DFT results

Q: What does r2SCAN meta-GGA give for a Zn atom (bonded to 4 O; 3.24 Å from the defect) at an O vacancy with one H 2.4 Å away (charge -1; as H on metal; the missing O was bonded to 1 In and 3 Zn; the metals nearest to the vacant site are In at 1.7 Å, Zn at 1.8 Å, Zn at 2.0 Å, Zn at 2.3 Å and In at 3.3 Å) in a-InZnO (In:Zn = 1:3) (remark: not checked against measurements; a learned potential made the glass; it may ionize in a larger cell; metals trap two of the electrons, and in HSE06 such forms are almost never as stable as charge +1; without the cell's charged background, about 0.2 eV higher per unit of positive charge; with the core hole its sign may differ)?
A: The initial-state Zn 1s binding energy relative to the average for zinc in the defect-free film is -0.26 eV and the Zn 1s binding energy shift in the initial-state approximation, relative to the same atom without the defect is -0.03 eV.